DFT results

When monolayer Al₂SSe₂ in the α-In₂Se₃ structure with atomic sequence Se–Al–S–Al–Se from bottom to top (AbCaB stacking (octahedral metals, centred middle anion), cell fixed to the polar form) is calculated with LDA (remark: not checked against measurements), the energy measured from that of the polar configuration is 272.79 meV per 5-atom cell.

We ran PBEsol on α-In₂Se₃-type monolayer AlGaTe₃ (Te-Al-Te-Ga-Te, bottom to top) (top-tetrahedral reversed form strained to the lattice of the bottom-tetrahedral polar form) (remark: not checked against measurements; the gap closes away from the polar form, so it's sensitive to the k-mesh; the polar form is unstable) and found that its energy measured from that of the polar configuration is -402.60 meV per 5-atom cell.